DFT results

We ran r2SCAN on Pb3Ga3Ge2SbO14 (P321) and found that its number of electrons in occupied 5s states per Sb atom is 0.7, its mean energy of the filled antimony 5s states measured from the valence band edge is -8.24 eV, its number of electrons in occupied 5p states per Sb atom is 1.0, its mean energy of the filled antimony 5p states measured from the valence band edge is -4.78 eV, its number of electrons in occupied 2p states per O atom is 5.0 and its mean energy of the filled oxygen 2p states measured from the valence band edge is -2.67 eV.